Q: What does r²SCAN give for Srᵢ[0] in NiSr₂H₅ [No. 107] (calculated in a cell of 32 atoms)?
A: The spin polarisation near the Fermi level is -35.92 % and the largest spin moment on one atom is 0.491 μB.

Task: estimate the r2SCAN+D3(BJ)-ATM result for a two-dimensional crystal of ScPoBr [No. 59] (1 layer thick).
Answer: formation energy -1.52 eV per atom

Q: What does r2SCAN+D3(BJ) give for Br_N (3-fold site) in h-W₂N₃ (1 of 24 replaced)?
A: The lattice constant a is 2.890 Å, the lattice constant c is 16.09 Å, the mean distance from the doped site to its 3 nearest neighbours is 2.582 Å and the change in volume per atom is 4.749 %.

Q: What does vdW-DF2 give for Sr_Ba in GaPdBa [No. 194] (x_Sr = 12.5%)?
A: The density of states within about 0.4 eV of the Fermi level is 0.824 states/eV per atom.

Q: What does GGA-PBEsol give for CrPd5P [P4/mmm]?
A: The density of states within about 0.4 eV of the Fermi level is 0.703 states/eV per atom, the spin polarisation near the Fermi level is 72.10 % and the largest spin moment on one atom is 3.125 μB.

Q: What does r²SCAN give for Al_In (site 1 of 4) in GaIn₄P₂Sb₃ [No. 1] (1 of 16 replaced)?
A: The theoretical gap between filled and empty levels is 0.083 eV.

Q: What does HISS give for NiNb₂(101) [No. 140] (11.4 Å slab)?
A: The density of states within about 0.2 eV of the Fermi level is 0.756 states/eV per atom.

Task: estimate the PET-OMat-S (machine-learned potential) result for AlRu₂Mo(110) [No. 123] (8.4 Å slab).
Answer: surface energy 2.47 J/m²

Task: estimate the r²SCAN result for Hf_Sc (14-fold site) in ZnRh₄Sc₃ [No. 166] (1 of 12 replaced).
Answer: density of states within about 0.4 eV of the Fermi level 0.283 states/eV per atom

Task: estimate the LDA result for a two-dimensional crystal of CrAgP₂S₆ [No. 13] (1 layer thick) (remark: not the ground state).
Answer: largest spin moment on one atom 3.194 μB

Q: What does r²SCAN give for GaYCO [No. 12]?
A: The hole mass (harmonic mean over directions) is 0.290 m_e.

Q: What does r2SCAN+D3(BJ) give for v_Pt[0] (13-fold site) in Pt₈CaSrB₂ [No. 162] (36-atom supercell, referenced to the pure elements)?
A: The formation energy is 1.97 eV.

Task: estimate the HSE06+D3(BJ) result for VWTa₂S₈ [No. 25].
Answer: magnetic moment 0.20 μB per atom

Task: estimate the LDA result for Ta_Mo in D019 Ir₃Mo (1 of 6 replaced) (remark: doubtful: it includes the strain energy of another functional's geometry).
Answer: substitution energy -1.29 eV

Q: What does HSE06 give for the (11-20) surface of NiAs-type CoSb [P63/mmc] (3.8 Å film)?
A: The magnetic moment is 0.89 μB per atom.

Q: What does PET-OMat-S (machine-learned potential) give for v_Co[0] in Co₂MnTa [No. 225] (32-atom supercell, referenced to the pure elements)?
A: The formation energy is 1.56 eV.